First-principles data

[r²SCAN] BeGeP2 in I-42d, (101) facet, top layer P, then Be and, on the other side, top layer Be, then P: mean surface excess energy per unit area = 1.45 J m-2, average of the principal surface stresses (mean of both faces, tension positive) = 1.7 N/m
[r²SCAN] InNi2Nd in Pmma, (101) facet, top layer Nd, then Ni and, on the other side, top layer Ni, then In: mean surface excess energy per unit area = 1.30 J m-2, average of the principal surface stresses (mean of both faces, tension positive) = 1.4 N/m
[r²SCAN] GaCu2BSe4 in I-4, (110) facet, top layer Se, then CuGa and, on the other side, top layer CuBSe2, then Se: mean surface excess energy per unit area = 0.37 J m-2, empty surface state depth below EC = 0.25 eV, average of the principal surface stresses (mean of both faces, tension positive) = 0.8 N/m
[r²SCAN] TlPd2Li in I4/mmm, (101) facet, top layer Li, then Pd and, on the other side, top layer Pd, then Tl: mean surface excess energy per unit area = 1.03 J m-2, average of the principal surface stresses (mean of both faces, tension positive) = -0.4 N/m
[r²SCAN] Mg24Ho5 in I-43m, (211) facet, top layer 2 Mg, then Ho2Mg2 and, on the other side, top layer Ho, then 2 Mg: mean surface excess energy per unit area = 0.95 J m-2, average of the principal surface stresses (mean of both faces, tension positive) = 0.4 N/m
[r²SCAN] double perovskite Mn2LaBaO6, (100) facet, top layer BaLaO2, then Mn2O4 and, on the other side, top layer Mn2O4, then BaLaO2: mean surface excess energy per unit area = 1.40 J m-2, average of the principal surface stresses (mean of both faces, tension positive) = 3.1 N/m
[r²SCAN] CaSn3 in Pm-3m, (110) surface, ending in 2 Sn over CaSn and, on the other side, ending in CaSn over 2 Sn: mean surface excess energy per unit area = 0.51 J m-2, average of the principal surface stresses (mean of both faces, tension positive) = 0.0 N/m
[r²SCAN] MgPd2Cu in Fm-3m, (111) surface, ending in Pd over Cu and, on the other side, ending in Mg over Pd: mean surface excess energy per unit area = 1.73 J m-2, average of the principal surface stresses (mean of both faces, tension positive) = 1.5 N/m
[r²SCAN] AuInCr4S8 in F-43m, (311) surface, ending in half a plane of S over Cr, 2 S, S, S and Au and, on the other side, ending in half a plane of S over S, S and In: mean surface excess energy per unit area = 0.81 J m-2, average of the principal surface stresses (mean of both faces, tension positive) = 1.0 N/m
[r²SCAN] SnAl3Ga2Ba5 in P-6m2, (0001) facet, top layer a half layer of Ba, then BaGa and, on the other side, top layer a half layer of Ba, then BaSn: mean surface excess energy per unit area = 0.52 J m-2, average of the principal surface stresses (mean of both faces, tension positive) = 0.7 N/m
[r2SCAN+rVV10] ordered In0.75Al0.25As in P-43m, (110) facet, top layer As, then 2 In and, on the other side, top layer InAlAs2, then As: mean surface excess energy per unit area = 0.75 J m-2, average of the principal surface stresses (mean of both faces, tension positive) = 0.6 N/m
[r²SCAN] UB12 in Fm-3m, (100) facet, top layer UB4, then 4 B and, on the other side, top layer 4 B, then 4 B: mean surface excess energy per unit area = 3.06 J m-2, average of the principal surface stresses (mean of both faces, tension positive) = 1.7 N/m